S-substitutional Sc in freestanding ML 2H-WS2; HSE06 (remark: the spin is unsure; such sites, shapes and spins missed their lab check); net spin moment (charge +1): 0.0 μB